amorphous SiBCN with 8% H (modelled as Si28B24N54C8H10), one H2 molecule, at one cell's lowest site, centred 2.39 Å from the nearest atom of the undisturbed glass, closest contact H to H 2.31 Å by r²SCAN+rVV10 (remark: not checked against measurements; the glass is a bond-switching model; for the intact gas, which may also react with the glass) → solution energy (relative to the free gas, negative if bound) -0.19 eV, ZPE correction to the solution energy 0.07 eV
dititanium nitride (space group P4_2/mnm, tetragonal), C_{i}, most stable site, C takes a site of N and pushes that atom out, C next to 6 Ti, host N displaced off the lattice sites, C taken from CH4 with release of H2 by r2SCAN (remark: not checked against measurements; the lowest interstitial has a host atom off its site, which may take a high barrier to reach; in the undisturbed crystal it would dissolve less, bind to vacancies much more strongly and perhaps move faster) → E_sol (no ZPE) 0.77 eV, ZPE-corrected solution energy 0.21 eV
titanium trialuminide (space group I4/mmm, tetragonal), bound N–vacancy pair, with the vacancy on the Al site,, energetically most favorable Al site, N adjacent to 3 Al and 2 Ti, including the cost of creating the vacancy, NH3 as N source with H2 as by-product, elemental Al reference by RPBE on rescaled r²SCAN geometries (remark: not checked against measurements) → E_sol (no ZPE) 1.77 eV, ZPE-corrected solution energy (ZPE from r2SCAN) 1.36 eV
tungsten monocarbide (space group P-6m2, hexagonal), Cu_{C} by optB86b-vdW on r²SCAN geometries (remark: not checked against measurements) → defect formation energy of dissolved Cu, carbon chemical potential from diamond, Cu from its bulk 6.33 eV
AlN2Ti (space group I4_1/amd, tetragonal), F_{i}, most stable site, F takes a site of N and pushes that atom out, F next to 2 Al and 3 Ti and 1 N, host N displaced off the lattice sites, F taken from F2 gas by PBEsol on rescaled r²SCAN geometries (remark: not checked against measurements) → E_sol (no ZPE) 1.89 eV, ZPE-corrected solution energy (ZPE from r2SCAN) 1.93 eV
Cu interstitial in a-Ta50C25N25, initially placed in the largest voids and relaxed, averaged over sites by PBEsol on r²SCAN geometries (remark: not checked against measurements; a learned potential made the glass) → dissolution energy relative to bulk Cu 0.44 eV
titanium(IV) carbide (space group Fm-3m, cubic), Pt_{Ti} by PBEsol on r²SCAN geometries (remark: not checked against measurements) → Pt impurity formation energy, referenced to bulk Pt and bulk Ti 4.53 eV
Mo interstitial in a-HfAl2O5, charge +5, Fermi level at the gap centre, ⟨lowest-energy site⟩ averaged over the simulation cells by HSE06 on r²SCAN geometries (remark: not checked against measurements; a learned potential made the glass) → dissolution energy with respect to a free Mo atom -2.87 eV